| crystal | symmetry | system | method | remark | result | experiment |
|---|---|---|---|---|---|---|
| CrNiAs2 | Pnnm | - | DFT (r2SCAN) | - | magnetization M 0.00 μB/atom | - |
| TiS(11-22) | P-6m2 | - | DFT (r2SCAN) | - | WF 3.07 eV | - |
| Ti3GaN | Cmcm | - | DFT (r2SCAN) | - | bulk elastic modulus 167 GPa | - |
| Li3CuV4O12(22-1) | C2 | - | DFT (r2SCAN) | perhaps lowered by a distortion | surface energy per unit area 0.68 J m-2 | - |
| BaAl2Sb2O7 | R32 | - | DFT (r2SCAN) | - | enthalpy of formation -2.55 eV per atom | - |
| half-Heusler NbCoSb(111) | F-43m | - | DFT (r2SCAN) | - | surface energy per unit area 1.18 J m-2 | - |
| ZrP2(111) | Pnma | - | DFT (r2SCAN) | - | surface energy per unit area 1.20 J m-2 | - |
| Ag2CdSiSeS3 | Cm | - | hybrid DFT (HSE06) | - | enthalpy of formation -0.54 eV per atom | - |
| diamond (C) | - | - | hybrid DFT (HSE06) | - | calculated direct band gap 6.99 eV | smallest direct gap 7.4 eV (diamond, 300 K) |
| β-Ti3Au(310) | Pm-3n | - | DFT (PBEsol) | - | WF 3.91 eV | - |
| BaSrSiS4 | P2_1/m | - | r2SCAN+rVV10 | - | mass density 3.55 g/cc; formation energy ΔEcp relative to the most competing phases -13 meV atom⁻¹; cohesive energy 4.93 eV per atom | - |
| AgGaTeS | Cc | - | r2SCAN+rVV10 | - | atomic volume 25.3 Å3/atom | - |
| Li2B12H12 | Fm-3 | - | the RPA on a reaction (on r2SCAN's orbitals, with some energies from r2SCAN) | from its rivals | RPA H2 removal energy averaged over the entire H2 content 0.95 eV per molecule | - |
| NiGeO2 | P2_1 | - | r2SCAN+U | - | bulk elastic modulus 61 GPa | - |
| cubic PbZrO3 | Pm-3m | (100) surface | DFT (r2SCAN) | perhaps lowered by a distortion | surface energy per unit area 1.00 J m-2 | - |
| MgGaF5 | C222_1 | - | hybrid DFT (HSE06) | - | calculated direct band gap 8.44 eV | - |
| InAsTe3 | P2_1/m | - | r2SCANh | - | calculated energy gap 0.34 eV | - |
| Hf3Te2 | I4/mmm | - | r2SCAN+rVV10 | - | magnetization M 0.00 μB/atom | - |
| SbTeBr | Pnma | - | r2SCAN+rVV10 | - | atomic volume 32.9 Å3/atom | - |
| Fe2CuGe2 | Pmma | - | DFT (r2SCAN) | - | rigidity modulus 73 GPa; Young's modulus of elasticity 181 GPa | - |
| ScCu2 | I4/mmm | - | DFT (r2SCAN) | - | bulk elastic modulus 112 GPa | - |
| S | P3221 | (10-10) surface | r2SCAN+rVV10 | - | surface energy per unit area 0.16 J m-2 | - |
| BaCd | Pm-3m | - | DFT (r2SCAN) | - | atomic volume 38.3 Å3/atom | - |
| Gd2TeO6 | P212121 | - | hybrid DFT (HSE06) | the magnetic order is undecided | magnetization M 0.00 μB/atom | - |